DFT results

[HSE] tetragonal SrTiO3 [I4/mcm], Pt on Ti's site, net spin 0 μB at charge 0 and 1 μB at charge -1 (remark: depends on the cell's size; may include a distortion of the host itself): acceptor ionization energy (0/−1) = 3.27 eV, E_CBM - E(0/−1) = 0.08 eV
[DD-r2SCAN] zinc-blende GaAs [F-43m], interstitial Mo, in its lowest form at each charge: E(+2/+1) - E_VBM = 0.35 eV, pressure derivative of the (+2/+1) level position above the valence-band maximum = -22 meV/GPa, pressure derivative of the (+2/+1) level depth below the conduction-band minimum = 136 meV/GPa